Calculated properties

## InGaZnO<sub>4</sub> in the amorphous phase, Ga atom (neighbours O at 1.84, 1.84 and 1.94 Å; H at 1.54 Å; nearest metal Ga at 3.04 Å; 1.54 Å from the defect) at an O vacancy holding two H (charge 0; as two H on metals; the missing O was bonded to 2 In and 1 Ga; nearest metals In at 2.0 Å, Ga at 2.0 Å, In at 2.9 Å, Ga at 3.6 Å and Ga at 3.9 Å)
HSE06 ΔSCF on r2SCAN geometries results
remark: not checked against measurements; a learned potential made the glass; includes a lasting rearrangement of the glass
gallium 2p core-level binding energy minus its mean value in the film without defects: -0.33 eV